1. Ti-doped tetragonal Hf0.5Zr0.5O2 (P42/nmc) with 6.25% of the cation sites substituted, coherent with the (111) plane of the polar phase at 0% biaxial strain, in its own most stable orientation, one SQS supercell (Hf15Zr15Ti2O64): r2SCAN meta-GGA (remark: the same calculation in r2SCAN+rVV10 missed its lab check; the tetragonal cell is distorted, and is tetragonal only on average) mean static permittivity (at fixed strain) 42.5, static permittivity normal to the film (at fixed strain, with its fourfold axis at about 55° to the film's normal) 35.4, lowest principal static permittivity (at fixed strain) 18.9, middle principal static permittivity (at fixed strain) 40.9, highest principal static permittivity (at fixed strain) 67.7
2. monoclinic (P21/c) ZrO2 with V on 12.5% of cation sites and N on 6.25% of anion sites, cell and ions relaxed to zero stress, single Zr28V4O60N4 SQS cell: r2SCAN+rVV10 mean static permittivity (at fixed strain) 21.3, lowest principal static permittivity (at fixed strain) 17.3, middle principal static permittivity (at fixed strain) 22.7, highest principal static permittivity (at fixed strain) 23.9
3. rutile TiO2 with 1 Zr for Ti in 8 formula units, (110) film at +2% biaxial strain, space group Cm, the ideal rutile cell's axes a ≤ b, single domain at 0 K and fixed strain: DFT (PBEsol) (remark: the same calculation in r2SCAN+rVV10 missed its lab check; functionals disagree on how polar it is; for one orientation of the dopants; the cell is polar, so this may be a frozen ferroelectric's response; undoped rutile TiO2 comes out much too soft) mean static permittivity 159, static permittivity normal to the film 99.9, static permittivity along a 99.0, static permittivity along b 99.0, static permittivity along c 279
4. HfO2 (polar orthorhombic Pca2₁) doped with Fe on 18.8% of the cation sublattice and charge-balanced by vacancies on 4.69% of O sites, cell and ions relaxed to zero stress, single Hf26Fe6O61 SQS cell: r2SCAN meta-GGA mean static permittivity (at fixed strain) 24.1, static permittivity along the long axis a (at fixed strain) 20.1, static permittivity along b (at fixed strain) 25.0, static permittivity along the polar axis c (at fixed strain) 27.2
5. tetragonal (P42/nmc) HfO2 with Al on 6.25% of the cation sites, Sc on 6.25% of the cation sites and compensating vacancies on 3.12% of the O sites, stress-free, one quasi-random Hf28Al2Sc2O62 cell: HSE06 hybrid DFT (remark: the same calculation in r2SCAN+rVV10 missed its lab check; the tetragonal cell is distorted, and is tetragonal only on average) mean static permittivity (at fixed strain) 25.0, lowest principal static permittivity (at fixed strain) 21.2, middle principal static permittivity (at fixed strain) 26.2, highest principal static permittivity (at fixed strain) 27.7
6. rutile TiO2 with 1 Be for Ti and 1 interstitial Be in 16 formula units, lowest arrangement found, stress-free, space group C2/m, the ideal rutile cell's axes a ≤ b, single domain at 0 K and fixed strain: r2SCAN+rVV10 with PBEsol's Born charges and ε∞ (remark: this method missed its lab check; the rutile cell is partly reconstructed; the rutile cell can't hold a distortion that may lower it; undoped rutile TiO2 comes out much too soft) mean static permittivity 145, static permittivity along a 80.2, static permittivity along b 143, static permittivity along c 213
7. monoclinic (P21/c) ZrO2, clamped to the polar phase's (011) plane at +2% biaxial strain, in its own lowest orientation: r2SCAN+rVV10 (remark: not checked against measurements) mean static permittivity (at fixed strain) 22.4, static permittivity normal to the film (at fixed strain, with its long axis at about 45° to the film's normal, its twofold axis in the film's plane and the normal within its obtuse angle) 24.0, mean optical permittivity 5.11, lowest principal static permittivity (at fixed strain) 20.4, middle principal static permittivity (at fixed strain) 22.7, highest principal static permittivity (at fixed strain) 24.1
8. charge-compensated Gd/Si co-doped polar orthorhombic ZrO2 (Pca2_1) with Gd on 12.5% and Si on 6.25% of cation sites and vacancies on 3.12% of O sites, cell and ions relaxed to zero stress, single Zr26Gd4Si2O62 SQS cell: DFT-LDA (remark: the polar phase is strongly distorted) mean static permittivity (at fixed strain) 29.4, static permittivity along the long axis a (at fixed strain) 22.1, static permittivity along b (at fixed strain) 27.7, static permittivity along the polar axis c (at fixed strain) 38.5
9. polar orthorhombic (Pca21) HfO2 with Gd on 12.5% of the cation sites, Ge on 6.25% of the cation sites and compensating vacancies on 3.12% of the O sites, stress-free, one quasi-random Hf26Gd4Ge2O62 cell: r2SCAN+rVV10 mean static permittivity (at fixed strain) 22.0, static permittivity along the long axis a (at fixed strain) 19.5, static permittivity along b (at fixed strain) 23.0, static permittivity along the polar axis c (at fixed strain) 23.4
10. Al-substituted polar orthorhombic HfO2 with Al on 6.25% of cation sites, having compensating vacancies on 1.56% and uncompensated vacancies on 1.56% of its O sites, cell and ions relaxed to zero stress, single Hf30Al2O62 SQS cell: HSE06 hybrid DFT (remark: not checked against measurements) mean static permittivity (at fixed strain) 21.8, mean optical permittivity 4.48, static permittivity along the long axis a (at fixed strain) 18.8, static permittivity along b (at fixed strain) 22.7, static permittivity along the polar axis c (at fixed strain) 23.8
11. Ge-doped polar orthorhombic ZrO2 (Pca2₁) with Ge on 6.25% of cation sites, film orientation (111), 0% biaxial strain, Zr30Ge2O64 simulation cell, one quasi-random structure: r2SCAN meta-GGA (remark: not checked against measurements) mean static permittivity (at fixed strain) 27.8, static permittivity normal to the film (at fixed strain) 28.9, mean optical permittivity 4.97, static permittivity along the long axis a (at fixed strain) 20.8, static permittivity along b (at fixed strain) 30.8, static permittivity along the polar axis c (at fixed strain) 31.8
12. polar orthorhombic (Pca21) Hf0.5Zr0.5O2 with S on 6.25% of the anion sites, stress-free, one quasi-random Hf16Zr16O60S4 cell: HSE06 hybrid DFT mean static permittivity (at fixed strain) 25.2, static permittivity along the long axis a (at fixed strain) 21.8, static permittivity along b (at fixed strain) 25.0, static permittivity along the polar axis c (at fixed strain) 28.7
13. P21/c HfO2 with 3.12% of the cations replaced by Ba, charge-balanced by O vacancies at 1.56% site concentration, coherent with the (111) plane of the polar phase at +3% biaxial strain, in its own most stable orientation, one SQS supercell (Hf31BaO63): r2SCAN meta-GGA (remark: not checked against measurements) mean static permittivity (at fixed strain) 19.1, static permittivity normal to the film (at fixed strain, with its long axis at about 55° to the film's normal, its twofold axis at about 55° to the film's normal and the normal within its obtuse angle) 19.7, mean optical permittivity 4.63, lowest principal static permittivity (at fixed strain) 15.5, middle principal static permittivity (at fixed strain) 20.0, highest principal static permittivity (at fixed strain) 21.8
14. charge-compensated La/Ce co-doped polar orthorhombic ZrO2 (Pca2_1) with La on 6.25% and Ce on 3.12% of cation sites and vacancies on 1.56% of O sites, cell and ions relaxed to zero stress, single Zr29La2CeO63 SQS cell: r2SCAN+rVV10 mean static permittivity (at fixed strain) 27.2, static permittivity along the long axis a (at fixed strain) 22.8, static permittivity along b (at fixed strain) 28.1, static permittivity along the polar axis c (at fixed strain) 30.8
15. HfO2 (polar orthorhombic Pca2₁) doped with Sr on 3.12% of the cation sublattice and charge-balanced by vacancies on 1.56% of O sites, film orientation (111), -2% biaxial strain, Hf31SrO63 simulation cell, one quasi-random structure: r2SCAN+rVV10 (remark: not checked against measurements) mean static permittivity (at fixed strain) 20.1, static permittivity normal to the film (at fixed strain) 21.7, mean optical permittivity 4.70, static permittivity along the long axis a (at fixed strain) 18.0, static permittivity along b (at fixed strain) 20.8, static permittivity along the polar axis c (at fixed strain) 21.5
16. P21/c Hf0.5Zr0.5O2 with 6.25% of the cations replaced by Sc, charge-balanced by O vacancies at 1.56% site concentration, coherent with the (111) plane of the polar phase at 0% biaxial strain, in its own most stable orientation, one SQS supercell (Hf15Zr15Sc2O63): r2SCAN+rVV10 (remark: not checked against measurements; the monoclinic phase is strongly distorted) mean static permittivity (at fixed strain) 25.1, static permittivity normal to the film (at fixed strain, with its long axis at about 55° to the film's normal, its twofold axis at about 55° to the film's normal and the normal within its acute angle) 22.7, mean optical permittivity 4.68, lowest principal static permittivity (at fixed strain) 16.5, middle principal static permittivity (at fixed strain) 23.5, highest principal static permittivity (at fixed strain) 35.2